Computed values

According to DFT-HSE06, Cd on Ga's site next to interstitial Li in wurtzite GaN (P63mc) (charge +1, spin 1/2, about Cs symmetry, nucleus: Ga with 4 N at 1.94 to 1.95 Å, 1.95 Å from the atom with the most spin) has a nuclear quadrupole coupling constant (NQCC) of gallium-69 of 10.4 MHz, an asymmetry parameter η of 0.41, a local spin population from Voronoi analysis of -0.005 electrons, a PAW-sphere s spin population of the atom of -0.005 electrons, a p-orbital spin population in the atom's PAW sphere of -0.008 electrons and a d contribution to the site's PAW-sphere spin magnetisation of 0.009 electrons.
At the r2SCAN on HSE06 geometries level, a substitutional S impurity at the O site next to a substitutional S impurity at the O site (S_O–S_O) in monoclinic gallium(III) oxide (charge +1, spin 1/2, on the O site with 3 Ga at a mean 1.91 Å and the O site with 3 Ga at a mean 1.91 Å, about Ci symmetry, nucleus: Ga with 3 O at 1.81 to 1.83 Å and 1 S at 2.22 Å, 2.22 Å from the atom with the most spin, mean of 2 alike) (remark: this charge is never the stable one) shows a nuclear quadrupole coupling constant (NQCC) of gallium-69 of 23.7 MHz and a local spin population from Voronoi analysis of -0.003 electrons.